DFT results

formula & space group & system & theory & volume [Å³ per atom] \\
\hline
Hg6S3Se2Te & Cm & - & DFT (PBEsol) & 28.0 \\
MoSn4S10 & P-3m1 & under an applied pressure of 4 GPa & vdW-DF-cx & 19.8 \\
MgLa2O4 & I4/mmm & - & DFT (PBE) & 13.8 \\
Al2SeS & P3m1 & - & DFT (LDA) & 22.4 \\